## rhombohedral Li4TaCo3O8 (lithium tantalum cobalt oxide) (space group R-3m), -1.5% uniaxial deformation along [0001]
PBEsol results
largest spin moment on one atom: 2.677 μB
energy relative to the unstrained cell: 1.408 meV/atom
uniaxial stress, positive in tension: -2.963 GPa

## orthorhombic PbSiGe2 (space group Pmm2)
PBEsol results
lattice constant a: 4.150 Å
lattice constant b: 4.189 Å
lattice constant c: 5.985 Å
density: 6.073 g/cm³
mean distance to the nearest neighbour: 2.517 Å
shortest distance from Si to its first shell of neighbours: 2.463 Å

## cubic copper peroxide (space group Fd-3m)
r²SCAN results
density of states within about 0.4 eV of the Fermi level: 0.623 states/eV per atom
spin polarisation near the Fermi level: 67.71 %
largest spin moment on one atom: 0.365 μB

## tetragonal Mn-Ni-Al compound MnNi3Al2 (space group P4/mmm), uniaxially strained by -2.25% along [100], zero transverse strain
PBEsol results
density of states within about 0.2 eV of the Fermi level: 0.547 states/eV per atom
spin polarisation near the Fermi level: -19.93 %
largest spin moment on one atom: 3.373 μB
energy relative to the unstrained cell: 4.155 meV/atom
uniaxial stress, positive in tension: -5.116 GPa

## tetragonal PtH4 (platinum hydride) (space group I41md), (001) plane strained biaxially by +1%
PBEsol results
lowest optical phonon at the zone centre (negative if imaginary): 119.8 cm⁻¹

## GeSi2N4 (space group Cc), +1% uniaxial strain along [010], other dimensions held
PBE results
mean distance to the nearest neighbour: 1.767 Å
shortest distance from Si to its first shell of neighbours: 1.732 Å
longest distance from Si to its first shell of neighbours: 1.792 Å

## Cd4SeTe3 (space group P3m1), -2% biaxial strain in the (0001) plane
MACE-MPA-0 (machine-learned potential) results
lowest optical phonon at the zone centre (negative if imaginary): 22.18 cm⁻¹

## TeF4 (space group P212121), +4.5% shear strain between [001] and [010]
MACE-MPA-0+D3(BJ) (machine-learned potential) results
energy relative to the unstrained cell: 1.936 meV/atom
shear stress: 0.819 GPa

## tetragonal Mn-Fe-Ni compound MnFe2Ni9 (space group P4/mmm), (001) plane strained biaxially by +0.5%
MACE-MPA-0 (machine-learned potential) results
volume: 11.3 Å³/atom

## rhombohedral cadmium(II) chloride (space group R-3m)
rVV10 results
remark: doubtful
Poisson's ratio (Hill average): 0.308

## tetragonal BaSc2HfO6 (barium scandium hafnium oxide) (space group P4/mmm)
PBEsol results
calculated band gap: 1.54 eV

## Heusler Co2MnSb (space group Fm-3m)
LDA results
bulk modulus: 199 GPa